Calculated properties

crystal	space group	functional	result	lab value
Ti6FeCo5	Cmmm	r²SCAN	magnetisation 0.33 T; spin polarisation at Fermi level 65 %	-
trizinc diborate	P-1	r2SCAN shifted to the HSE06 gap	refractive index at long wavelengths 1.68; electronic permittivity 2.82; refractive index at 589 nm 1.70; birefringence at long wavelengths 0.076; birefringence at 589 nm 0.079; Abbe number 58	Zn3(BO3)2 (phase not stated): refractive index 1.72 (at 589 nm, greatest principal value)
lanthanum tribromide	Cmcm	r2SCAN+rVV10	field gradient Vzz (La) -6.53 ×10²¹ V/m²; field gradient's asymmetry (La) 0.58; quadrupole coupling size (La) 32.5 MHz; highest NQR line (La) 6.72 MHz	-
Y2Ni3CuP4	P-4m2	r²SCAN	colour CIELAB (L*) 75; colour CIELAB (a*) -1; colour CIELAB (b*) -1; colour CIELAB (C*) 1	-
RuPdSb6	C2/m	r2SCAN+rVV10	mean Bader basin volume (Ru) 19.5 Å³; mean Bader basin volume (Pd) 20.2 Å³; mean Bader basin volume (Sb) 27.0 Å³	-
MoAl5	R-3c	r²SCAN	interband ε2 (3 eV) 25; interband ε2 (5 eV) 15	-
K8Li3Cr4O16	P1	r2SCAN+U	electrons per atom (filled shells, K 3p) 5.9; band centre from the Fermi level (filled shells, K 3p) -14.02 eV; electrons per atom (filled shells, Cr 3d) 3.9; band centre from the Fermi level (filled shells, Cr 3d) -5.46 eV; electrons per atom (filled shells, O 2p) 4.9; band centre from the Fermi level (filled shells, O 2p) -4.16 eV	-
Au8Sb	I4/mmm	r²SCAN	bulk modulus 135 GPa	-
NiMn3Cr2(PO4)6	P1	r2SCAN+U	effective density of valence states at 300 K 9.7e+19 per cm³; distance to the next valence band of its spin 0.26 eV; distance to the valence top of the other spin 0.75 eV	-
BaSr2NbO5	Immm	r²SCAN	volume 15.9 Å³ per atom	-
LiMn2Fe2(PO4)4	Pm	r2SCAN+U	electrons per atom (filled shells, Mn 3d) 5.0; band centre from the valence band top (filled shells, Mn 3d) -3.32 eV; electrons per atom (filled shells, Fe 3d) 5.6; band centre from the valence band top (filled shells, Fe 3d) -7.46 eV; electrons per atom (filled shells, P 3p) 1.0; band centre from the valence band top (filled shells, P 3p) -6.70 eV	-
Mn4GaGe3	R3	r²SCAN	field gradient Vzz (Ga) -5.39 ×10²¹ V/m²; field gradient's asymmetry (Ga) 0.21; quadrupole coupling size (Ga) 22.3 MHz; highest NQR line (Ga) 11.2 MHz; field gradient Vzz (Ge) -8.30 ×10²¹ V/m²; field gradient's asymmetry (Ge) 0.11	-
BaIn3	P63/mmc	r²SCAN	states at the Fermi level per eV per atom of its element (Ba 5d) 0.64; states at the Fermi level per eV per atom of its element (In 5s) 0.043; states at the Fermi level per eV per atom of its element (In 5p) 0.41	-
MnIr3Zn2	Cmmm	r²SCAN	plasma frequency 3.11 eV; rms Fermi velocity 2.99 ×10⁵ m/s; resistivity times mean free path 19.4 ×10⁻¹⁶ Ω m²; lowest plasma frequency 2.34 eV; highest plasma frequency 3.85 eV; resistivity times mean free path along best axis 12.5 ×10⁻¹⁶ Ω m²	-
WRu5Si4	P4/mmm	r²SCAN	bulk modulus 293 GPa	-
La6BiSb2As3	C2/m	r2SCAN+rVV10	volume 32.3 Å³ per atom	-